Calculated properties

Q: What does HSE06 on r²SCAN+rVV10 geometries give for tetragonal (P42/nmc) ZrO₂:Fe with Fe at a cation-site fraction of 6.25% and compensating V_O at an O-site fraction of 1.56% (fully relaxed, single Zr₃₀Fe₂O₆₃ SQS) (remark: not checked against measurements)?
A: The theoretical energy band gap (counting any defect levels) is 3.97 eV.

Q: What does DD-PBE0 on r²SCAN+rVV10 geometries give for rutile TiO2 ((101) film clamped to the lattice of SnO2, space group Pc) (remark: not checked against measurements)?
A: The theoretical energy band gap is 3.43 eV.

Task: estimate the LDA result for orthorhombic Pca2₁ ZrO₂ (in-plane lattice fixed to the polar phase's (001) plane at +1% biaxial strain, most stable orientation of this phase) (remark: not checked against measurements).
Answer: theoretical energy band gap 3.83 eV

Q: What does PBEsol give for polar orthorhombic (Pca21) HfO2 with In on 18.8% of the cation sites and compensating vacancies on 4.69% of the O sites (stress-free, one quasi-random Hf26In6O61 cell) (remark: not checked against measurements)?
A: The theoretical energy band gap (counting any defect levels) is 2.83 eV.

Q: What does PBEsol give for wurtzite AlN containing 16.7 at.% lanthanum relative to total cations (film orientation (0001), +1% biaxial strain, Al₄₀La₈N₄₈ simulation cell, one quasi-random structure) (remark: the same calculation in HSE06 missed its lab check)?
A: The theoretical energy band gap (counting any defect levels) is 2.25 eV.

Q: What does PBEsol give for rock salt AlN with Ti on 4.17% of the cation sites and C on 4.17% of the anion sites (stress-free, one quasi-random Al46Ti2C2N46 cell) (remark: the same calculation in HSE06 missed its lab check)?
A: The theoretical energy band gap (counting any defect levels) is 1.95 eV.

Q: What does HSE06 on r²SCAN+rVV10 geometries give for R-stacked bilayer H-MoTe₂ in the AbA BcB configuration (under -1% biaxial strain, stacking listed bottom to top, anions in uppercase) (remark: not checked against measurements)?
A: The theoretical energy band gap is 1.46 eV.

Q: What does HSE06 on r²SCAN+rVV10 geometries give for an anatase TiO₂ supercell of 8 formula units with 1 Al and 1 Ta substituting for Ti (lowest-energy config. found, stress = 0, SG P4̄2m) (remark: not checked against measurements)?
A: The theoretical energy band gap is 3.69 eV.

Q: What does HSE06 on r²SCAN+rVV10 geometries give for polar orthorhombic (Pca21) ZrO2 with In on 3.12% of the cation sites and Nb on 3.12% of the cation sites (stress-free, one quasi-random Zr30InNbO64 cell, uniform polarization reversal with the polar and spacer layers swapping roles) (remark: the band's highest image may be no saddle; another path to the same state is lower)?
A: The theoretical energy band gap (at the transition state) is 5.23 eV.

Q: What does HSE06 on r²SCAN+rVV10 geometries give for the antipolar Pbca polymorph of ZrO₂ with cerium on 12.5% of the metal sites (each cation plane normal to the polar phase's b axis filled before the adjacent one is started) (supercell of Zr₂₈Ce₄O₆₄, σij = 0 for all components) (remark: not checked against measurements)?
A: The theoretical energy band gap (counting any defect levels) is 4.02 eV.

Q: What does HSE06 on r²SCAN+rVV10 geometries give for cation-deficient wurtzite GaN with 6.25% of cation sites vacant to compensate Hf on 18.8% of cation sites (fully relaxed, single Ga₃₆Hf₉N₄₈ SQS) (remark: this method missed its lab check)?
A: The theoretical energy band gap (counting any defect levels) is 2.13 eV.

Task: estimate the PBEsol result for zb-ZnO:Li,In with Li on 4.17% and In on 4.17% of cation sites (fully relaxed, single Zn₄₄Li₂In₂O₄₈ SQS) (remark: the same calculation in HSE06 missed its lab check).
Answer: theoretical energy band gap (counting any defect levels) 0.48 eV

Task: estimate the HSE06 on r²SCAN+rVV10 geometries result for the AbA–BcB–CaC–BcB stacking configuration of 4-layer WSe₂ (stacking sequence read from the bottom up, capital letters denote anions) (remark: not checked against measurements).
Answer: theoretical energy band gap 1.69 eV

Q: What does HSE06 on r²SCAN+rVV10 geometries give for monoclinic (P21/c) Hf0.5Zr0.5O2 with Y on 6.25% of the cation sites and compensating vacancies on 1.56% of the O sites (clamped to the polar phase's (001) plane at -3% biaxial strain, in its own lowest orientation, one quasi-random Hf15Zr15Y2O63 cell) (remark: not checked against measurements)?
A: The theoretical energy band gap (counting any defect levels) is 5.23 eV.

Task: estimate the HSE06 on r²SCAN+rVV10 geometries result for Sr-doped monoclinic HfO₂ (P21/c) with Sr on 3.12% of cation sites and charge-compensating vacancies on 1.56% of O sites (film constrained in plane to the (111) net of the polar phase, biaxially strained by +1%, own lowest-energy orientation, alloy modeled by one Hf₃₁SrO₆₃ SQS) (remark: not checked against measurements).
Answer: theoretical energy band gap (counting any defect levels) 5.28 eV

Task: estimate the HSE06 on r²SCAN+rVV10 geometries result for Al-doped antipolar orthorhombic Pbca ZrO₂ with 6.25% Al on the cation sites and 1.56% charge-compensating O vacancies on the O sites (film constrained in plane to the (111) net of the polar phase, biaxially strained by -1%, own lowest-energy orientation, alloy modeled by one Zr₃₀Al₂O₆₃ SQS) (remark: not checked against measurements).
Answer: theoretical energy band gap (counting any defect levels) 5.32 eV

Task: estimate the HSE06 on r²SCAN+rVV10 geometries result for a 180° domain wall of (100) orientation in HfO₂ in its polar orthorhombic Pca2_1 structure (with the tetragonal pattern reversed and the polar layers in register, at -2% biaxial strain across the polar axis) (remark: not checked against measurements).
Answer: theoretical energy band gap (of a single domain, on the supercell's k-mesh) 6.10 eV, theoretical energy band gap (with the walls, on the supercell's k-mesh) 5.89 eV, ΔE_VBM relative to a single domain 0.13 eV and conduction band offset relative to a single domain -0.09 eV

Q: What does HSE06 give for HfO₂:(Al,V) in the polar Pca2₁ phase, on 6.25% and 6.25% of cation sites respectively (fully relaxed, single Hf₂₈Al₂V₂O₆₄ SQS) (remark: not checked against measurements; the polar phase is strongly distorted)?
A: The theoretical energy band gap (counting any defect levels) is 3.64 eV.

Task: estimate the LDA result for a vdW bilayer with a WSe₂ lower layer and a MoSSe upper layer (inner Se, central Mo, outer S) stacked AbA BaB (stacking written from the bottom layer up, anion sites capitalized, lattice mismatch fully accommodated by strain) (remark: not checked against measurements).
Answer: theoretical energy band gap 1.22 eV

Task: estimate the HSE06 result for tetragonal (P42/nmc) ZrO2 with Y on 3.12% of the cation sites and Nb on 3.12% of the cation sites (stress-free, one quasi-random Zr30YNbO64 cell) (remark: not checked against measurements).
Answer: theoretical energy band gap (counting any defect levels) 5.12 eV

Task: estimate the HSE06 on r²SCAN+rVV10 geometries result for polar orthorhombic (Pca21) HfO₂ with Ti on 12.5% of the cation sites (fully relaxed, single Hf₂₈Ti₄O₆₄ SQS) (remark: not checked against measurements).
Answer: theoretical energy band gap (counting any defect levels) 4.59 eV

Task: estimate the HSE06 result for monoclinic (P21/c) Hf0.75Zr0.25O2 with Ga on 6.25% of the cation sites and compensating vacancies on 1.56% of the O sites (stress-free, one quasi-random Hf23Zr7Ga2O63 cell) (remark: not checked against measurements).
Answer: theoretical energy band gap (counting any defect levels) 5.47 eV

Q: What does LDA give for SrTiO₃ crystallized in a perovskite lattice (P1̄ phase under (111) epitaxial strain to match CaRuO₃) (remark: not checked against measurements)?
A: The theoretical energy band gap is 1.99 eV.

Task: estimate the PBEsol result for ML α-In₂Se₃ (under -2% biaxial strain, relaxed from a polar initial structure, fourfold-coordinated metal at the bottom and sixfold-coordinated metal on top) (remark: not checked against measurements; another form is lower than the polar one).
Answer: theoretical energy band gap 0.83 eV

Q: What does r²SCAN+rVV10 give for o-HfO₂ (Pca21) with 12.5 cation % Al filled layer by layer into adjacent cation planes stacked along [001] and compensating vacancies at 3.12% of the O positions (supercell of Hf₂₈Al₄O₆₂, σij = 0 for all components) (remark: not checked against measurements)?
A: The theoretical energy band gap (counting any defect levels) is 4.41 eV.

Task: estimate the PBEsol result for Ca/Mo co-doped tetragonal ZrO₂ (P42/nmc) with 3.12% Ca and 3.12% Mo on the cation sites (fully relaxed, single Zr₃₀CaMoO₆₄ SQS) (remark: not checked against measurements).
Answer: theoretical energy band gap (counting any defect levels) 2.40 eV

Task: estimate the HSE06 on r²SCAN+rVV10 geometries result for polar orthorhombic (Pca21) HfO₂ with La on 6.25% of the cation sites and compensating vacancies on 1.56% of the O sites (film orientation (001), -3% biaxial strain, Hf₃₀La₂O₆₃ simulation cell, one quasi-random structure) (remark: not checked against measurements).
Answer: theoretical energy band gap (counting any defect levels) 5.27 eV

Task: estimate the HSE06 on r²SCAN+rVV10 geometries result for (In,Ta)-codoped ZrO₂ in the non-polar Pbcn phase, with In on 6.25% and Ta on 6.25% of cation sites (fully relaxed, single Zr₂₈In₂Ta₂O₆₄ SQS) (remark: not checked against measurements).
Answer: theoretical energy band gap (counting any defect levels) 5.78 eV

Q: What does HSE06 give for polar orthorhombic (Pca21) ZrO₂ with Y on 6.25% of the cation sites and compensating vacancies on 1.56% of the O sites (fully relaxed, single Zr₃₀Y₂O₆₃ SQS) (remark: not checked against measurements)?
A: The theoretical energy band gap (counting any defect levels) is 4.93 eV.

Q: What does rev-vdW-DF2 with spin-orbit coupling give for monolayer ZrSe2 on a polar monolayer of α-In2Se3-type Ga2Se3 (1×1 on 1×1 cells, the polar layer strained to fit, the polar layer's dipole away from ZrSe2, which lies on its sixfold side) (remark: not checked against measurements)?
A: The theoretical energy band gap is 0.22 eV.

Q: What does HSE06 on r²SCAN+rVV10 geometries give for polar orthorhombic (Pca21) ZrO₂ with La on 6.25% of the cation sites and compensating vacancies on 1.56% of the O sites (zero stress, one Zr₃₀La₂O₆₃ SQS supercell, best unconstrained minimum-energy path found for switching 32 f.u.)?
A: The theoretical energy band gap (at the transition state) is 5.15 eV.

Task: estimate the LDA result for wurtzite ZnO containing 58.3 at.% magnesium relative to total cations (fully relaxed, single Mg₂₈Zn₂₀O₄₈ SQS) (remark: the same calculation in HSE06 missed its lab check).
Answer: theoretical energy band gap (counting any defect levels) 2.21 eV